First-principles data

At the PBEsol level, Al4NPSb2 (Pm) shows a cell volume per atom of 20.9 A^3/atom.
At the BLYP level, V2N (Pnnm, #58) shows a D(E) averaged from about 0.2 eV below to about 0.2 eV above EF of 0.642 states/eV per atom.
At the PBEsol level, TiRhPtIn (I-4m2, #119) (remark: without LO-TO splitting) shows a highest-frequency Γ mode without LO–TO splitting of 249 1/cm.
At the vdW-DF-C09 level, AlTe (Fm-3m) (+1.5% uniaxial strain along [001], other dimensions held) shows a lowest q = 0 optical phonon frequency ν_opt (minus sign if imaginary) of 89.45 1/cm.
At the HSE06 level, In6PSb2As3 (C2) (remark: doubtful: it includes the strain energy of another functional's geometry) shows an energy relative to the composition-weighted average of In6PAs5 and In6PSb5 in their C222 forms of 13.61 meV per atom.
According to LDA, ZnAl2SiN4 (Pm, #6) has a cell volume per atom of 10.2 A^3/atom.
At the HSE06 level, CaF2-type PtAl2 (ε = +2.4% along [111], all other strain components zero) shows a D(E) averaged from about 0.2 eV below to about 0.2 eV above EF of 0.341 states/eV per atom, a mean Fermi velocity ⟨vF⟩ of 11.61 10⁵ m/s, a strain energy Es of 7.200 meV per atom and a uniaxial tensile stress (negative in compression) of 5.074 GPa.
According to PBEsol, CaAl2Se4 (I-42m, #121) has an orientationally averaged effective hole mass (harmonic average) of 1.163 mₑ, a C11 of 46.16 GPa, a C12 of 44.93 GPa, a C13 of 20.60 GPa and a C33 of 44.94 GPa.